Simulation summary

Calculations on GaMoO4 (C2/m) with HSE06 hybrid DFT yield a calculated band gap of 1.9 eV.

With HSE06+D3, we obtain for GaSeBr (P63mc) a calculated band gap of 2.7 eV.

With HSE06 hybrid DFT, we obtain for tetragonal MnCuAs (P4/nmm, no. 129) a calculated band gap of 0.0 eV.

Calculations on Lu$_3$Pd$_2$CuAl$_3$ (P-62m, no. 189) with r2SCAN meta-GGA yield a calculated band gap of 0.0 eV.

With r2SCAN+rVV10, we obtain for Lu2CBi (P63/mmc) a calculated band gap of 0.0 eV.

Calculations on Hg$_2$WO$_4$ (C2/c, no. 15) (start: r²SCAN) with GW (G0W0@r2SCAN) yield a calculated band gap of 3.3 eV.

Calculations on wurtzite GaAs (P63mc) with HSE06 hybrid DFT yield a calculated band gap of 1.3 eV. As measured, GaAs (sphalerite, F-43m) has a band gap of 1.43 eV (at Γ).

Calculations on Ba₂AsBr (R3̄m, No. 166) with HSE06 hybrid DFT yield a calculated band gap of 1.8 eV.